r2SCAN+rVV10 predicts that grossular garnet Ca3Al2Si3O12 has an energy required to separate the solid into free neutral atoms of 6.51 eV per atom.

DFT-r2SCAN gives Tl2O3 (Ia-3) an energy required to separate the solid into free neutral atoms of 3.32 eV per atom. In the lab, Tl2O3 (Ia-3) shows a cohesive energy of 3.12 eV per atom (heats of formation).